an O vacancy near the interface of amorphous La2O3 on amorphous HfO2, 5.2 Å into the amorphous HfO2 from interface 2, at a site bonded to 3 Hf by DFT-HSE06 (remark: one site in one model; the glass itself may hold the carrier; not converged with the cell's size; this method missed its lab check; includes rebonding) → ε$_{vert}$(0→-1) − E$_{VBM}$(a-La$_{2}$O$_{3}$) 4.82 eV, E(q = -1, geometry of q = 0) − E(q = -1, relaxed geometry) 0.74 eV, ε$_{vert}$(-1→0) − E$_{VBM}$(a-La$_{2}$O$_{3}$) 2.87 eV, E(q = 0, geometry of q = -1) − E(q = 0, relaxed geometry) 1.21 eV, ΔQ (0/-1) 19.2 amu^½ Å
Ge(100)-(2×1):Cl with one Cl per dimer Ge atom, one impact of a neutral 25 eV Ar atom, incident along the normal, aimed at a point 0.1 Å from the highest atom, which is Cl, on a line that passes 0.10 Å from Cl 2.0 Å above the top and 0.69 Å from Ge at the top, slab at 0 K, depths below the host's highest atom, negative above it by r2SCAN molecular dynamics (remark: one trajectory, not a mean) → lattice kinetic energy of the slab at time 70.6 fs 16.85 eV, lattice kinetic energy of the slab at time 99.7 fs 11.65 eV, lattice kinetic energy of the slab at time 129.7 fs 10.93 eV, lattice kinetic energy of the slab at time 171.7 fs 5.68 eV, lattice kinetic energy of the slab at time 465.7 fs 7.78 eV
reaction HCl* → Cl* + H* on Si-terminated PtSi(011) (axes b < a < c) precovered with 10.1 Si per nm², 1.58 nm² cell by harmonic transition-state theory on RPBE//rev-vdW-DF2 → log10 k$_{f}$(200 °C) in s⁻¹ 11.1, log10 k$_{f}$(300 °C) in s⁻¹ 11.3, log10 k$_{f}$(400 °C) in s⁻¹ 11.4, log10(k$_{rev}$/s⁻¹) at 300 °C, per site at unit coverages -2.2, log10 of the reactive uptake coefficient per gas-surface collision at T = 300 °C -3.3
initially bare TiN(100), with N replaced by 2 O at 8.4 per nm², recoil ejection of TiO from the surface, kick along the outward normal to the group TiO as a whole with ligands that it shared with its neighbours, which has 3 Ti-O and 1 O-Ti bonds to the surface and whose Ti lies 0.61 Å below the highest atom, 0.71 nm² cell at 0 K by RPBE on r2SCAN geometries (remark: not checked against measurements) → single-point removal energy of neutral TiO with no geometry optimization 11.51 eV
m-phase (P21/c) HfO$_{2}$ containing 12.5 at.% La on a cation basis and compensating V_O on 3.12% of the O sites, with La successively filling adjacent cation planes parallel to (001) of the polar phase, stress-free, Hf28La4O62 cell by DFT-r2SCAN → average clamped static dielectric constant 20.0, ε$_{min}$^S (static, smallest principal value) 17.3, intermediate principal static dielectric constant at constant strain 20.8, largest eigenvalue of the static dielectric tensor at fixed strain 21.9
tantalum carbide (Fm$\bar{3}$m), Cd diffusion by exchange with a vacancy, on C's site, paired with a vacancy of C by RPBE on r2SCAN geometries (remark: the same calculation in r2SCAN missed its lab check) → diffusion activation energy at constant vacancy concentration 2.80 eV
wurtzite CdSe (P63mc), Ir on Cd's site by r2SCAN+rVV10 with HSE06 band edges (remark: spin-orbit coupling matters here, and is left out; less sure for a partly filled d or f shell; a charge may not be stable) → ε(2+/1+) − E$_{v}$ 0.29 eV, E$_{c}$ − ε(2+/1+) 1.30 eV
isolated slab of 6 cation layers cleaved from bulk rutile SnO$_{2}$ (P42/mnm) along the (100) plane, 2×1 cell, with 1 × (3 O replaced by 2 N) on each face per 30 Å² cell by r2SCAN+rVV10 (remark: not checked against measurements; the k-mesh can miss a band edge) → IP (average of both sides) 6.25 eV, electron affinity averaged over both surfaces 5.15 eV, calculated E$_{gap}$ (counting any surface states) 1.10 eV
a-In–Ga–Zn–O with cation ratio In:Ga:Zn = 1:3:6, Ga atom (bonded to 5 O at 1.85 to 2.02 Å), defect-free, quenched sample 5 by DFT-r2SCAN (remark: such values missed their lab check; a learned potential made the glass) → ⁷¹Ga NMR quadrupolar coupling parameter C_Q -16.5 MHz, quadrupolar asymmetry 0.30
InGaZnO$_{4}$ in the amorphous state, In atom (bonded to 5 O; 3.54 Å from the defect) at an O vacancy (charge +2; the missing O was bonded to 1 In, 1 Ga and 2 Zn; nearest metals Zn at 1.9 Å, Ga at 2.0 Å, Zn at 2.4 Å, In at 2.5 Å and Ga at 3.2 Å) by LAK on r2SCAN geometries (remark: such values missed their lab check, which had only other elements; a learned potential made the glass) → ¹¹⁵In quadrupole coupling C_Q (eQV_zz/h) -178 MHz
wurtzite zinc oxide, Li-Cu pair ($\mathrm{Li_{i}}$–$\mathrm{Cu_{Zn}}$), charge +1, C1 symmetry, local vibrational mode: the 2nd highest of 2, mostly of atoms other than the defect's Li, in a phonon gap by DFT-r2SCAN (remark: its lab check passed, but had no case like this) → harmonic isotopic shift on replacing ¹⁶O with ¹⁸O at a site 1.88 Å from the defect's Li -9.2 cm⁻¹
elementary step WO$_{2}$F$_{2}$* → WO$_{2}$F* + F* on the Si termination of tetragonal WSi$_{2}$(112) at 4.8 nm⁻² O precoverage, 1.24 nm² cell by rev-vdW-DF2 (remark: the barrier may be too high, as the path starts above the reactants' lowest state; the saddle has no imaginary mode on a rigid slab; the surface itself rearranges) → transition-state W–F bond length for the bond being broken 1.96 Å, net QTAIM charge on the adsorbate in the transition state -1.98 e, ZPE correction to E$_{a}$,fwd -0.02 eV
aqueous cleavage of the Ge-O bond of Ge(GeH3)(OH)2-OGeH3 (a cluster model of germanium's native oxide) by acid hydrolysis with H3O⁺, 3 further explicit waters, etchant at 1 mol/L, associative path by PBE0-D3(BJ)/SMD//B3LYP-D4 (remark: this method missed its lab check; probably too high, as the hydronium must stay beside the bond) → Gibbs free energy of the reactant complex relative to the separated reactants at 25 °C 8.9 kJ mol⁻¹, ΔG‡(TS1) vs. separated reactants (Ge–O formation + H transfer, 25 °C) 39.6 kJ mol⁻¹, relative Gibbs energy of the intermediate adduct (25 °C, separated reactants taken as zero) 43.6 kJ mol⁻¹, free-energy change from the separated reactants to the second transition state (Ge–O bond scission accompanied by hydrogen transfer) at 25 °C 40.5 kJ mol⁻¹, product-complex free energy at 25 °C, referenced to the free reactants 25.9 kJ mol⁻¹
amorphous In-Ga-Zn oxide (In:Ga:Zn = 3:1:1), O atom (of a hydroxyl; neighbours In at 2.18 Å (which has 6 O), In at 2.21 Å (6 O), In at 2.44 Å (6 O); H at 0.994 Å; 0.99 Å from the defect) at interstitial H (charge +1; as a hydroxyl; nearest metals Zn at 2.2 Å, In at 2.4 Å, In at 2.6 Å, Ga at 2.6 Å and In at 2.9 Å) by r2SCAN ΔSCF (remark: a learned potential made the glass; without the cell's charged background, about 0.2 eV higher per unit of positive charge) → O 1s core-level shift (CLS) from the mean O binding energy in the pristine film 1.15 eV
F_O in amorphous In-Ga-Zn-O (In:Ga:Zn = 1:4:1), mean over 3 sites with 1 In + 2 Ga around the replaced O by DFT-HSE06 (remark: a learned potential made the glass; not checked against measurements; some of the neutral vacancies are shallow in r2SCAN, and may ionise in a larger cell) → Fermi level, counted upwards from the conduction band minimum, at which the ion takes two electrons and parts into a neutral O vacancy and a distant ion (charge +1) 0.57 eV
CF2C(O)CC(CF3)O adsorbed on Al/Cu-terminated θ-CuAl2(101) by RPBE//rev-vdW-DF2 (remark: the same calculation in rev-vdW-DF2 missed its lab check) → formation energy with H$_{2}$O(g), CH$_{4}$(g), HF(g) and H$_{2}$(g) as reference species 11.08 eV
hydroxylated (0001) surface of α-quartz SiO$_{2}$ with 9.7 geminal Si-OH groups per nm², etch step (*O)SiF3 + FNO(g) → *ONO + SiF4(g) (FNO breaking the last Si-O back bond; once the site has reacted with 1 HF), 1.44 nm² cell by HSE06-D3(BJ)//r2SCAN+rVV10 (remark: not checked against measurements; a better way to the gas may need less) → E$_{des}$ of the gaseous product 0.42 eV
gas-phase ligand exchange between TiH$_{2}$F$_{2}$ and BH$_{3}$ to form TiH$_{3}$F and BH$_{2}$F by ωB97X-D3(BJ) → molar reaction entropy Δ$_{r}$S at T = 298 K and p = 1 bar 9.0 J/(mol K), reaction zero-point energy change ΔE$_{ZPE}$ -1.6 kJ mol⁻¹
amorphous HfO2 with 6.7 F per nm², surface O atom (bonded to 3 Hf, and to Al of the adsorbate; 3.1 Å below the adsorbate-free surface's top heavy atom) beside intact adsorbed AlMe2Cl, coverage 0.84 per nm² by PBEsol ΔSCF on r2SCAN+rVV10 geometries (remark: its lab check passed, but had no case like this; one small patch, and a learned potential made the glass; the surface is metastable, as it has a lower form) → O 1s binding energy (referenced to the vacuum level of the adsorbate-free surface, calibrated to one measured line) 536.70 eV, O 1s chemical shift referenced to the substrate's own O 1s line 0.92 eV
amorphous In-Ga-Zn oxide (In:Ga:Zn = 3:2:1), O atom (bonded to 3 In and 1 Zn at 1.94 to 2.54 Å), defect-free, quenched sample 4 by HSE06 on r2SCAN geometries (remark: such values missed their lab check; a learned potential made the glass) → ¹⁷O quadrupolar coupling constant C_Q 4.83 MHz
3C-SiC (F-43m), vacancy of C next to interstitial H, 3C polytype, charge 0, C2v symmetry by RPBE at r2SCAN's lattice → interatomic distance d_H–Si from the defect H, averaged over 2 adjacent Si atoms 1.634 Å
gaseous FeCpEt(CO), name: carbonyl(cyclopentadienyl)(ethyl)iron by G0W0@ωB97X-D3(BJ)//ωB97X-D3(BJ) (remark: not checked against measurements; a ground state's spin is unsure) → electron binding energy of occupied level 1, numbered downward from the highest with degenerate levels taken together 7.2 eV, electron binding energy of occupied level 2, numbered downward from the highest with degenerate levels taken together 7.5 eV, electron binding energy of occupied level 3, numbered downward from the highest with degenerate levels taken together 8.3 eV, electron binding energy of occupied level 4, numbered downward from the highest with degenerate levels taken together 8.3 eV, electron binding energy of occupied level 5, numbered downward from the highest with degenerate levels taken together 9.4 eV, electron binding energy of occupied level 6, numbered downward from the highest with degenerate levels taken together 12.5 eV
reaction Ni(Me-amd)2* → Ni(Me-amd)* + Me-amd* on Al-terminated NiAl(100), Me-amd: N,N'-dimethylacetamidinate by r2SCAN+rVV10//rev-vdW-DF2 (remark: the same calculation in rev-vdW-DF2 missed its lab check) → activation energy from the adsorbed reactant 0.27 eV, apparent activation energy relative to the gas-phase reactant -6.40 eV
a single Au adatom on monolayer 1T-HfS2 by HSE06//r2SCAN+rVV10 (remark: the same calculation in r2SCAN+rVV10 missed its lab check on barriers; the program warned about an electronic state; may depend on the cell and k-mesh) → hopping diffusion barrier E$_{hop}$ along the lowest-barrier direction 0.035 eV